Calculated properties

Zr6VSb2 (zirconium vanadium antimonide) (P31m), neutral zirconium vacancy (11-fold site), pure-element reservoirs, 27-atom supercell by LDA (remark: doubtful: it includes the strain energy of another functional's geometry) => ΔE_f 3.0 eV
CoPSe (cobalt phosphoselenide) (P213), (001)-oriented surface, 11.0 Å thick film by GGA-PBEsol => electron affinity χ 4.9 eV
intermetallic Ti4CoSn (P4/mcc) by PET-OMat-S (machine-learned potential) => G_VRH 35.05 GPa, VRH Young's modulus 94.91 GPa, C11 147.6 GPa, C12 113.9 GPa, C13 61.90 GPa, C33 204.8 GPa
wadsleyite-type zinc silicate by AM05 (remark: doubtful: it includes the strain energy of another functional's geometry) => E_form -2.0 eV atom⁻¹ [experiment: Zn2SiO4 (R-3): formation enthalpy -1636.7 kJ/mol (298 K)]